First-principles data

SCAN+rVV10 predicts that the (0001) surface of Au6GeBi2 (space group P-3m1) (17.4 Å film) has a DOS near E$_{F}$ (about ±0.2 eV) of 0.355 states/eV per atom.
HISS gives a (100)-oriented Mg$_{4}$AgCu surface (space group #97) (film thickness 13.0 Å) a DOS near E$_{F}$ (about ±0.2 eV) of 0.379 states/eV per atom.
rVV10 gives 2H-VSe$_{2}$ (space group #194) a DOS near E$_{F}$ (about ±0.2 eV) of 0.399 states/eV per atom, a spin polarization around the Fermi energy of -57.61 %, a largest on-site spin moment of 0.923 μ_B, a MCA energy (positive for easy-axis anisotropy) of -0.138 meV/atom, a uniaxial magnetocrystalline anisotropy constant K$_{u}$ (positive for easy axis) of -1.054 MJ/m³ and an orbital contribution to the magnetic moment of the most magnetic element of -0.001 μ_B.
HISS predicts that the (100) surface of YTi2Co2 (space group I4/mmm) (4.1 Å film) has a DOS near E$_{F}$ (about ±0.2 eV) of 0.424 states/eV per atom.
PBEsol predicts that the (110) surface of Nb5Ru3 (space group P4/mmm) (6.7 Å film) has a DOS near E$_{F}$ (about ±0.2 eV) of 1.004 states/eV per atom.
PBEsol gives a (100)-oriented film of HfVGa (film thickness ~9 Å, plane indexed on the ordered lattice, Si replacing the outermost Ga atoms) a DOS near E$_{F}$ (about ±0.2 eV) of 1.065 states/eV per atom, a spin polarization around the Fermi energy of 4.09 % and a largest on-site spin moment of 0.440 μ_B.
PBEsol gives hcp Sn (space group #194) a DOS near E$_{F}$ (about ±0.2 eV) of 0.511 states/eV per atom and an average v$_{F}$ of 12.43 10⁵ m/s.
PBEsol gives a (110)-oriented Mg$_{4}$ZnIn$_{5}$ surface (space group #123) (film thickness 4.5 Å) (remark: doubtful) a DOS near E$_{F}$ (about ±0.2 eV) of 0.544 states/eV per atom.
LDA predicts that a (100)-oriented RuRh$_{2}$Pt surface (space group #139) (film thickness 7.6 Å) has a DOS near E$_{F}$ (about ±0.2 eV) of 1.709 states/eV per atom.
PBEsol predicts that a (11$\bar{2}$0)-oriented Zr$_{3}$MoAl$_{2}$N$_{2}$ surface (space group #156) (film thickness 4.8 Å) has a DOS near E$_{F}$ (about ±0.2 eV) of 0.625 states/eV per atom.
r2SCAN gives a (10$\bar{1}$0)-oriented Fe$_{6}$SiGe$_{2}$ surface (space group #189) (film thickness 16.7 Å) a DOS near E$_{F}$ (about ±0.2 eV) of 0.493 states/eV per atom, a spin polarization around the Fermi energy of -49.17 % and a largest on-site spin moment of 2.878 μ_B.
r²SCAN+rVV10 gives a two-dimensional (2D) nanosheet of Ti$_{2}$STe$_{3}$ (space group #6) (2 monolayers) a DOS near E$_{F}$ (about ±0.2 eV) of 0.332 states/eV per atom.
PBEsol predicts that a (100)-oriented Rh$_{5}$Ge$_{2}$Si surface (space group #55) (film thickness 10.7 Å) has a DOS near E$_{F}$ (about ±0.2 eV) of 0.692 states/eV per atom.
N12 predicts that a (010)-oriented Mg$_{3}$Zn$_{3}$Ga$_{2}$ surface (space group #63) (film thickness 10.2 Å) has a DOS near E$_{F}$ (about ±0.2 eV) of 0.327 states/eV per atom.
OFR2 gives Sc$_{3}$Ni$_{2}$Ga (space group #123) a DOS near E$_{F}$ (about ±0.2 eV) of 0.638 states/eV per atom.
rev-vdW-DF2 gives Pt$_{2}$Cu (space group #63) a DOS near E$_{F}$ (about ±0.2 eV) of 1.002 states/eV per atom.
HSE03 gives a (100)-oriented SrRuIrGa$_{2}$ surface (space group #119) (film thickness 8.5 Å) a DOS near E$_{F}$ (about ±0.2 eV) of 0.450 states/eV per atom.
HSEsol gives a (110)-oriented Y$_{4}$TaN$_{5}$ surface (space group #79) (film thickness 5.3 Å) a DOS near E$_{F}$ (about ±0.2 eV) of 0.407 states/eV per atom.
LDA gives MoPt (space group #123) a DOS near E$_{F}$ (about ±0.2 eV) of 0.882 states/eV per atom and an average v$_{F}$ of 4.493 10⁵ m/s.
LDA gives a (100)-oriented film of TaSiP (film thickness ~8 Å, plane indexed on the ordered lattice, Nb replacing the outermost Ta atoms) a DOS near E$_{F}$ (about ±0.2 eV) of 0.441 states/eV per atom.
r2SCAN predicts that Ir$_{2}$PdSn$_{4}$ (space group #166) has a DOS near E$_{F}$ (about ±0.2 eV) of 0.400 states/eV per atom.
PBEsol gives a (010)-oriented WCrO$_{4}$ surface (space group #65) (film thickness 13.4 Å) (remark: not the ground state) a DOS near E$_{F}$ (about ±0.2 eV) of 0.319 states/eV per atom and a largest on-site spin moment of 2.451 μ_B.
r2SCAN gives the (11-20) surface of AuInBi (space group P63mc) (4.5 Å film) a DOS near E$_{F}$ (about ±0.2 eV) of 0.700 states/eV per atom.
r²SCAN+SOC gives Zr2Rh2Ag (space group P4/mbm) (remark: doubtful) a DOS near E$_{F}$ (about ±0.2 eV) of 0.740 states/eV per atom.